First-principles data

crystal; space group; system; theory; remark; result
YScFe₂CGe₂; No. 8; neutral Fe-on-C antisite defect (Fe_C), 28-site supercell; r2SCAN+rVV10; -; density of states within about 0.4 eV of the Fermi level 0.546 states/eV per atom
ordered AlP₀.₇₅As₀.₂₅; No. 38; neutral P-site vacancy (V_P) (site 1 of 4), 32-site supercell; OFR2; doubtful; net spin moment of the cell 1 μB
SrPd4Al8; C2/m; neutral Al vacancy (10-fold site), 26-atom cell, from the pure elements; hybrid DFT (HSE06); doubtful: it includes the strain energy of another functional's geometry; formation energy 1.92 eV
SrAuBi; No. 186; (112̄0) surface plane, 9.6 Å thick film; DFT (LDA); doubtful: it includes the strain energy of another functional's geometry; surface energy 0.87 J/m2
LaRuGe₃; No. 107; -; DFT (r2SCAN); -; formation energy -0.66 eV/atom
ordered Cd₀.₂₅Hg₀.₇₅Se₀.₇₅S₀.₂₅; No. 160; -; DFT (PBEsol); -; volume 27.9 Å³/atom
ScV₄Al₈; No. 139; Ga dopant on an Al site (Ga_Al) (10-fold site), site fraction 1/16; DFT (r2SCAN); -; density of states within about 0.4 eV of the Fermi level 0.598 states/eV per atom
Ti₆Cd₂P; No. 189; -; DFT (PBEsol); -; density of states within about 0.4 eV of the Fermi level 1.355 states/eV per atom
TaW₂MoP₄; No. 187; (112̄0) surface plane, 8.1 Å thick film; optB88-vdW; -; density of states within about 0.2 eV of the Fermi level 0.825 states/eV per atom
Rb2VF2Cl4; C2/m; -; CHGNet 0.3.0+D3(BJ) (machine-learned potential); without LO-TO splitting; highest zone-center phonon 586 cm-1
K₂LiBO₃; No. 1; P dopant on an O site (P_O) (site 3 of 3), site fraction 1/18; hybrid DFT (HSE06); -; "lattice constant a 9.036 Å; lattice constant b 6.222 Å; lattice constant c 7.486 Å; mean distance from the doped site to its nearest neighbour 1.938 Å; change in volume per atom 6.813 %"
TiRhAs; -; (110) thin film, around 8 Å in thickness, indices relative to the ordered structure's axes, outermost As exchanged for Bi; DFT (PBEsol); -; "mean distance to the nearest neighbour 2.501 Å; height between the outermost atoms 7.290 Å; distance from a replaced site to the nearest atom of the rest of the film 2.776 Å"
Hg₂GePbP₄; No. 82; -; DFT (r2SCAN); -; bulk modulus 65 GPa
Ba₂Cu₃O₄Br₂; No. 69; Sb dopant on a Cu site (Sb_Cu) (site 1 of 2), site fraction 1/9; SOGGA; -; "density of states within about 0.4 eV of the Fermi level 0.185 states/eV per atom; spin polarisation near the Fermi level 21.46 %; net spin moment of the cell 1.705 μB; largest spin moment on one atom 0.472 μB"
MgSc4Ag5; P4/mmm; neutral Mg-on-Sc antisite (site 2 of 2), 40-atom cell; DFT (PBEsol); -; density of states within about 0.4 eV of the Fermi level 0.819 states/eV per atom
NiTi; No. 62; (100) surface plane, 10.2 Å thick film; DFT (LDA); doubtful: it includes the strain energy of another functional's geometry; surface energy 2.53 J/m2
Li₂HgSiSe₄; No. 121; (100) surface plane, 11.4 Å thick film; hybrid DFT (HSE06); -; "mean distance to the nearest neighbour 2.360 Å; distance between the film's outermost nuclei 11.26 Å; shortest distance between two atoms 2.235 Å"
L12 YPd3; Pm-3m; (111) surface, 11.7 Å film; MS1; -; work function 4.03 eV
SrGaSi; No. 187; In dopant on a Ga site (In_Ga), site fraction 1/8; MS-B86bl; -; density of states within about 0.4 eV of the Fermi level 0.355 states/eV per atom
Ti₃GaC; No. 12; Mg dopant on a Ti site (Mg_Ti) (next to 1 C), site fraction 1/18; MS1; doubtful: it includes the strain energy of another functional's geometry; substitution energy 1.21 eV
Ni₂AuGa; -; (100) thin film, around 9 Å in thickness, indices relative to the ordered structure's axes, outermost Ni exchanged for Pt; hybrid DFT (HSE06); -; work function 4.77 eV
AsP₃; No. 146; neutral As-site vacancy (V_As), P-rich limit, 36-atom supercell; SevenNet-l3i5 (machine-learned potential); -; formation energy 0.88 eV
SnSi₂N₄; No. 9; O dopant on a N site (O_N) (site 2 of 4), site fraction 1/16; GW (G0W0@r2SCAN); -; theoretical gap between filled and empty levels 1.189 eV
RuIr₃; No. 12; -; DFT (PBEsol); -; density of states within about 0.4 eV of the Fermi level 0.898 states/eV per atom